Computed values

Q: What does HSE06 give for Li2MgCd (space group Fm-3m)?
A: The formation energy is -0.17 eV atom⁻¹.